When tetragonal Ti8GaN4 in I4/m is calculated with DFT-r2SCAN, the DOS within ~0.4 eV of EF is 0.512 states/eV per atom.

When monoclinic Mg2Nb2O7 in C2/m is calculated with DD-r²SCANH, the calculated E_gap is 6.2 eV.

When cubic Lu2Zr2S7 in Fd-3m (cell parameters taken from La2Zr2S7) is calculated with CAM-B3LYP, the calculated E_gap is 4.2 eV.

We ran DFT-r2SCAN on rhombohedral AgCu2In4 in R-3m and found that its DOS within ~0.2 eV of EF is 0.346 states/eV per atom, its Hill-averaged shear modulus GH is 26.52 GPa, its Young's modulus (Voigt–Reuss–Hill average) is 70.72 GPa, its elastic stiffness coefficient c11 is 98.65 GPa, its elastic stiffness coefficient c12 is 57.73 GPa and its elastic stiffness coefficient c13 is 50.69 GPa.